TiMo, (010) slab, parent-cubic {110} orientation, with a thickness of about 12 Å; PBE; work function φ 4.56 eV
NaHg (Cmcm), (001) surface, 8.0 Å film; r2SCAN; work function φ 2.92 eV